AgKCsF5 in Pmmm, 1 + 1 superlattice
functional: PBEsol
formation energy: -1.98 eV per atom